DFT results

Crystal; Method; Remark; Ideal work of separation (W_sep) [J m⁻²]
Mo(111)/CdF2(111); r2SCAN+rVV10; this method failed a lab check: work of separation; 1.49